orthorhombic calcium metagermanate perovskite, tin on the germanium site, site fraction 1/8
functional: DFT-PBEsol
substitutional energy: 0.4 eV